formula & symmetry & system & functional & remark & result \\
\hline
hexagonal YScB4 & P6/mmm & neutral yttrium-on-scandium antisite defect (YSc), supercell size: 24 atoms & TM & - & electronic DOS in a window of about ±0.4 eV centered on the Fermi energy 0.315 states/eV per atom \\
tetragonal Sc3ZrGa12 & P4/mmm & - & LDA & - & electronic DOS in a window of about ±0.4 eV centered on the Fermi energy 0.371 states/eV per atom \\
tetragonal Y2BiO2 & I4/mmm & ruthenium-for-yttrium substitution (RuY), 1/10 substitution & r2SCAN & - & electronic DOS in a window of about ±0.4 eV centered on the Fermi energy 0.215 states/eV per atom; degree of spin polarisation around E_F -31.61 %; cell spin magnetic moment 2.33 μ_B \\
cubic Nb6PtAg & Pm-3 & gold-for-silver substitution (AuAg), 1/4 substitution & LDA & - & electronic DOS in a window of about ±0.4 eV centered on the Fermi energy 1.083 states/eV per atom \\
rhombohedral Sc8CN3S3 & R-3m & neutral sulfur-site vacancy (VS), supercell size: 30 atoms & PBEsol & - & electronic DOS in a window of about ±0.4 eV centered on the Fermi energy 0.427 states/eV per atom \\
tetragonal Ta3Sn & P4/mmm & neutral tin-site vacancy (VSn), supercell size: 32 atoms & r²SCAN+SOC & - & electronic DOS in a window of about ±0.4 eV centered on the Fermi energy 0.672 states/eV per atom \\
monoclinic Zr3TiTe8 & C2/m & neutral tellurium-site vacancy (VTe) (site 3 of 4), supercell size: 24 atoms & HSE03 & - & electronic DOS in a window of about ±0.4 eV centered on the Fermi energy 0.289 states/eV per atom \\
orthorhombic Ir5AuZn6 & Immm & - & HSE06 & - & electronic DOS in a window of about ±0.4 eV centered on the Fermi energy 0.279 states/eV per atom \\
CsCl-type RhIn & - & - & r²SCAN+SOC & - & electronic DOS in a window of about ±0.4 eV centered on the Fermi energy 0.482 states/eV per atom \\
Ti5Ge3 & P63/mcm & - & LDA & - & electronic DOS in a window of about ±0.4 eV centered on the Fermi energy 0.767 states/eV per atom \\
monoclinic tungsten diarsenide (WAs2) & C2/m & selenium-for-tungsten substitution (SeW), 1/12 substitution & HSE06 & - & electronic DOS in a window of about ±0.4 eV centered on the Fermi energy 0.282 states/eV per atom \\
rock-salt TiN & Fm-3m & Ga substituting for Ti, 1 in 16 & vdW-DF3-opt2 & - & electronic DOS in a window of about ±0.4 eV centered on the Fermi energy 0.392 states/eV per atom \\
tetragonal RuPt4Pd & P4/mmm & neutral palladium-on-ruthenium antisite defect (PdRu), supercell size: 54 atoms & PBEsol & - & electronic DOS in a window of about ±0.4 eV centered on the Fermi energy 1.328 states/eV per atom \\
cubic aluminum (Al) & P4132 & substitutional zinc (ZnAl) (site 1 of 2), 1/40 substitution & r2SCAN & doubtful & electronic DOS in a window of about ±0.4 eV centered on the Fermi energy 0.363 states/eV per atom \\
tetragonal Y2MnNi3Ga4 & P-4m2 & neutral gallium-site vacancy (VGa) (site 2 of 3), supercell size: 30 atoms & r2SCAN & - & electronic DOS in a window of about ±0.4 eV centered on the Fermi energy 0.600 states/eV per atom; degree of spin polarisation around E_F -2.39 %; max. atomic spin moment m_s 3.854 μ_B \\
orthorhombic PdSn5 & Fmmm & gold-for-palladium substitution (AuPd), 1/4 substitution & PBEsol & - & electronic DOS in a window of about ±0.4 eV centered on the Fermi energy 0.438 states/eV per atom \\
hcp Ag & P63/mmc & Sb substituting for Ag, 3.12% Sb & HSE06 & - & electronic DOS in a window of about ±0.4 eV centered on the Fermi energy 0.251 states/eV per atom \\
tetragonal Ba2SnBi2 & P4/mbm & - & BEEF-vdW & - & electronic DOS in a window of about ±0.4 eV centered on the Fermi energy 0.491 states/eV per atom \\
trigonal MoMnInC & P-3m1 & vanadium-for-manganese substitution, 1/8 substitution & r2SCAN & - & electronic DOS in a window of about ±0.4 eV centered on the Fermi energy 0.432 states/eV per atom; degree of spin polarisation around E_F -8.37 %; cell spin magnetic moment 20.69 μ_B; max. atomic spin moment m_s 2.996 μ_B \\
La3Ti4O12 & Amm2 & neutral La vacancy (site 1 of 3), 38-atom cell & SOGGA & - & electronic DOS in a window of about ±0.4 eV centered on the Fermi energy 0.397 states/eV per atom \\
hexagonal Ti3Sn & - & - & rMS-RPBEl & - & electronic DOS in a window of about ±0.4 eV centered on the Fermi energy 1.147 states/eV per atom \\
cubic nickel disilicide (NiSi2) & Fm-3m & molybdenum-for-nickel substitution (MoNi), 1/16 substitution & r2SCAN & doubtful & electronic DOS in a window of about ±0.4 eV centered on the Fermi energy 0.270 states/eV per atom \\
CsCl-type IrAl & - & titanium-for-aluminum substitution (TiAl), 1/16 substitution & optB86b-vdW & doubtful: the average over energy may be far from the value at the Fermi level itself, and can even change the other way & electronic DOS in a window of about ±0.4 eV centered on the Fermi energy 0.478 states/eV per atom \\
rhombohedral Nb3Mo3CoAl & R3 & neutral niobium-site vacancy (VNb), supercell size: 32 atoms & r2SCAN & - & electronic DOS in a window of about ±0.4 eV centered on the Fermi energy 0.842 states/eV per atom; degree of spin polarisation around E_F 7.62 %; cell spin magnetic moment 8.435 μ_B; max. atomic spin moment m_s 1.685 μ_B \\